DFT results

When Au2GaBi (space group C2/m) is calculated with DFT-r2SCAN, the absolute value of the nuclear quadrupole coupling constant of bismuth is 97.5 MHz and the highest zero-field quadrupole resonance frequency of the Bi nuclei is 15.7 MHz.
When K2NaPuBr6 (space group P21/c) is calculated with r2SCAN+U, the absolute value of the nuclear quadrupole coupling constant of sodium is 0.276 MHz and the highest zero-field quadrupole resonance frequency of the Na nuclei is 0.142 MHz.
When tetragonal TiRu₄Al₃ (space group I4/mmm) is calculated with DFT-r2SCAN, the absolute value of the nuclear quadrupole coupling constant of ruthenium is 11.1 MHz and the highest zero-field quadrupole resonance frequency of the Ru nuclei is 3.28 MHz.
When KBeTiS3 (space group Cmcm) is calculated with DFT-r2SCAN, the absolute value of the nuclear quadrupole coupling constant of beryllium is 0.260 MHz, the highest zero-field quadrupole resonance frequency of the Be nuclei is 0.138 MHz, the electric field gradient V_zz at Ti is 4.88 ×10²¹ V/m², the η of the EFG at Ti is 0.45, the absolute value of the nuclear quadrupole coupling constant of titanium is 29.1 MHz and the highest zero-field quadrupole resonance frequency of the Ti nuclei is 6.11 MHz.
When tetragonal BaPd₂Al₂ (space group I4/mmm) is calculated with DFT-r2SCAN, the absolute value of the nuclear quadrupole coupling constant of palladium is 8.06 MHz, the highest zero-field quadrupole resonance frequency of the Pd nuclei is 2.42 MHz, the electric field gradient V_zz at Al is -0.80 ×10²¹ V/m², the η of the EFG at Al is 0.00, the absolute value of the nuclear quadrupole coupling constant of aluminum is 2.83 MHz and the highest zero-field quadrupole resonance frequency of the Al nuclei is 0.848 MHz.
We ran DFT-r2SCAN on ScHf2Ni4Ge2Si2 (space group Immm) and found that its absolute value of the nuclear quadrupole coupling constant of hafnium is 970 MHz, its highest zero-field quadrupole resonance frequency of the Hf nuclei is 198 MHz, its electric field gradient V_zz at Ni is 1.48 ×10²¹ V/m², its η of the EFG at Ni is 0.60, its absolute value of the nuclear quadrupole coupling constant of nickel is 5.81 MHz and its highest zero-field quadrupole resonance frequency of the Ni nuclei is 3.08 MHz.
When orthorhombic HfZr₂FeCu₂Al₃ (space group Amm2) is calculated with DFT-r2SCAN, the absolute value of the nuclear quadrupole coupling constant of copper is 23.7 MHz and the highest zero-field quadrupole resonance frequency of the Cu nuclei is 12.0 MHz.
We ran DFT-r2SCAN on Ba2Pd6CuSb (space group C2/m) and found that its absolute value of the nuclear quadrupole coupling constant of copper is 30.0 MHz, its highest zero-field quadrupole resonance frequency of the Cu nuclei is 15.2 MHz, its electric field gradient V_zz at Sb is -12.8 ×10²¹ V/m², its η of the EFG at Sb is 0.14, its absolute value of the nuclear quadrupole coupling constant of antimony is 168 MHz and its highest zero-field quadrupole resonance frequency of the Sb nuclei is 50.0 MHz.
We ran r2SCAN+rVV10 on CsMgI3 (space group P63/mmc) and found that its absolute value of the nuclear quadrupole coupling constant of magnesium is 0.398 MHz, its highest zero-field quadrupole resonance frequency of the Mg nuclei is 0.119 MHz, its electric field gradient V_zz at I is -15.9 ×10²¹ V/m², its η of the EFG at I is 0.48, its absolute value of the nuclear quadrupole coupling constant of iodine is 265 MHz and its highest zero-field quadrupole resonance frequency of the I nuclei is 76.3 MHz.
When Mg3Cu2Ga (space group Fd-3m) is calculated with DFT-r2SCAN, the absolute value of the nuclear quadrupole coupling constant of copper is 3.54 MHz, the highest zero-field quadrupole resonance frequency of the Cu nuclei is 1.77 MHz, the electric field gradient V_zz at Ga is -7.74 ×10²¹ V/m², the η of the EFG at Ga is 0.00, the absolute value of the nuclear quadrupole coupling constant of gallium is 32.0 MHz and the highest zero-field quadrupole resonance frequency of the Ga nuclei is 16.0 MHz.
We ran DFT-r2SCAN on SrMgAg2 (space group P63/mmc) and found that its absolute value of the nuclear quadrupole coupling constant of magnesium is 10.7 MHz, its highest zero-field quadrupole resonance frequency of the Mg nuclei is 3.22 MHz, its electric field gradient V_zz at Ag is 7.33 ×10²¹ V/m² and its η of the EFG at Ag is 0.00.
When GdPd (space group Cmcm) is calculated with DFT-r2SCAN, the absolute value of the nuclear quadrupole coupling constant of palladium is 76.2 MHz and the highest zero-field quadrupole resonance frequency of the Pd nuclei is 20.9 MHz.
When Mg3TiIr2 (space group Fd-3m) is calculated with DFT-r2SCAN, the absolute value of the nuclear quadrupole coupling constant of titanium is 19.7 MHz and the highest zero-field quadrupole resonance frequency of the Ti nuclei is 4.22 MHz.
When tetragonal Ba₂Rh₄Sn₃Sb (space group P4̄m2) is calculated with DFT-r2SCAN, the absolute value of the nuclear quadrupole coupling constant of antimony is 203 MHz and the highest zero-field quadrupole resonance frequency of the Sb nuclei is 61.0 MHz.
When orthorhombic CaZn₁₀Ga₂ (space group Fmmm) is calculated with DFT-r2SCAN, the absolute value of the nuclear quadrupole coupling constant of gallium is 10.8 MHz and the highest zero-field quadrupole resonance frequency of the Ga nuclei is 5.68 MHz.
When NaInW2O8 (space group P2/c) is calculated with DFT-r2SCAN, the absolute value of the nuclear quadrupole coupling constant of indium is 103 MHz, the highest zero-field quadrupole resonance frequency of the In nuclei is 15.8 MHz, the electric field gradient V_zz at W is -15.5 ×10²¹ V/m² and the η of the EFG at W is 0.94.
We ran DFT-r2SCAN on V2CoAl (space group I4/mmm) and found that its absolute value of the nuclear quadrupole coupling constant of aluminum is 1.29 MHz and its highest zero-field quadrupole resonance frequency of the Al nuclei is 0.387 MHz.
When chalcopyrite LiGaTe₂ (space group I4̄2d) is calculated with r2SCAN+rVV10, the absolute value of the nuclear quadrupole coupling constant of gallium is 1.75 MHz, the highest zero-field quadrupole resonance frequency of the Ga nuclei is 0.874 MHz, the electric field gradient V_zz at Te is -38.6 ×10²¹ V/m² and the η of the EFG at Te is 0.75.
We ran r2SCAN+rVV10 on rhombohedral La₈P₃Te₃S (space group R3̄m) and found that its absolute value of the nuclear quadrupole coupling constant of sulfur is 0.199 MHz and its highest zero-field quadrupole resonance frequency of the S nuclei is 0.100 MHz.
When Ba2MnHfO6 (space group Fm-3m) is calculated with r2SCAN+U, the absolute value of the nuclear quadrupole coupling constant of manganese is 0.247 MHz, the highest zero-field quadrupole resonance frequency of the Mn nuclei is 0.074 MHz, the electric field gradient V_zz at Hf is 0.034 ×10²¹ V/m², the η of the EFG at Hf is 0.00, the absolute value of the nuclear quadrupole coupling constant of hafnium is 2.75 MHz and the highest zero-field quadrupole resonance frequency of the Hf nuclei is 0.589 MHz.
When monoclinic MnCu₂Au₆ (space group C2/m) is calculated with DFT-r2SCAN, the absolute value of the nuclear quadrupole coupling constant of copper is 4.26 MHz and the highest zero-field quadrupole resonance frequency of the Cu nuclei is 2.25 MHz.
When L10 NiZn is calculated with DFT-r2SCAN, the absolute value of the nuclear quadrupole coupling constant of zinc is 1.07 MHz and the highest zero-field quadrupole resonance frequency of the Zn nuclei is 0.320 MHz.
We ran DFT-r2SCAN on monoclinic MnNiSb₆ (space group C2/m) and found that its absolute value of the nuclear quadrupole coupling constant of nickel is 5.13 MHz and its highest zero-field quadrupole resonance frequency of the Ni nuclei is 2.66 MHz.
We ran r2SCAN+U on rhombohedral CrRuF₆ (space group R3̄) and found that its absolute value of the nuclear quadrupole coupling constant of ruthenium is 219 MHz, its highest zero-field quadrupole resonance frequency of the Ru nuclei is 65.6 MHz, its electric field gradient V_zz at F is 14.3 ×10²¹ V/m² and its η of the EFG at F is 0.25.
We ran r2SCAN+rVV10 on orthorhombic CsBi₂CuS₄ (space group Cmc2₁) and found that its absolute value of the nuclear quadrupole coupling constant of copper is 35.1 MHz and its highest zero-field quadrupole resonance frequency of the Cu nuclei is 19.0 MHz.
We ran r2SCAN+rVV10 on BaAuSb (space group P63/mmc) and found that its absolute value of the nuclear quadrupole coupling constant of antimony is 343 MHz and its highest zero-field quadrupole resonance frequency of the Sb nuclei is 103 MHz.
We ran DFT-r2SCAN on hexagonal Hf₃MnAl₃Si₂ (space group P6̄2m) and found that its absolute value of the nuclear quadrupole coupling constant of manganese is 2.62 MHz, its highest zero-field quadrupole resonance frequency of the Mn nuclei is 0.701 MHz, its electric field gradient V_zz at Al is -2.18 ×10²¹ V/m², its η of the EFG at Al is 0.37, its absolute value of the nuclear quadrupole coupling constant of aluminum is 7.72 MHz and its highest zero-field quadrupole resonance frequency of the Al nuclei is 2.26 MHz.
We ran DFT-r2SCAN on rhombohedral SrPdGe₂ (space group R3̄m) and found that its absolute value of the nuclear quadrupole coupling constant of palladium is 71.5 MHz, its highest zero-field quadrupole resonance frequency of the Pd nuclei is 21.5 MHz, its electric field gradient V_zz at Ge is -0.76 ×10²¹ V/m², its η of the EFG at Ge is 0.00, its absolute value of the nuclear quadrupole coupling constant of germanium is 3.60 MHz and its highest zero-field quadrupole resonance frequency of the Ge nuclei is 0.599 MHz.
When hexagonal Hf₂PtAl₃ (space group P6₃/mmc) is calculated with DFT-r2SCAN, the absolute value of the nuclear quadrupole coupling constant of aluminum is 3.90 MHz and the highest zero-field quadrupole resonance frequency of the Al nuclei is 1.14 MHz.
When monoclinic BaLaAlSe₄ (space group P2₁/m) is calculated with r2SCAN+rVV10, the absolute value of the nuclear quadrupole coupling constant of lanthanum is 46.4 MHz, the highest zero-field quadrupole resonance frequency of the La nuclei is 9.09 MHz, the electric field gradient V_zz at Al is -0.50 ×10²¹ V/m², the η of the EFG at Al is 0.54, the absolute value of the nuclear quadrupole coupling constant of aluminum is 1.76 MHz and the highest zero-field quadrupole resonance frequency of the Al nuclei is 0.502 MHz.
When tetragonal CaMg₄Ga₂ (space group P4₂/mnm) is calculated with DFT-r2SCAN, the absolute value of the nuclear quadrupole coupling constant of magnesium is 5.24 MHz, the highest zero-field quadrupole resonance frequency of the Mg nuclei is 1.57 MHz, the electric field gradient V_zz at Ga is 3.81 ×10²¹ V/m², the η of the EFG at Ga is 0.70, the absolute value of the nuclear quadrupole coupling constant of gallium is 15.7 MHz and the highest zero-field quadrupole resonance frequency of the Ga nuclei is 8.48 MHz.
We ran r2SCAN+rVV10 on TlBaBiBr6 (space group P-31c) and found that its absolute value of the nuclear quadrupole coupling constant of bromine is 159 MHz and its highest zero-field quadrupole resonance frequency of the Br nuclei is 81.9 MHz.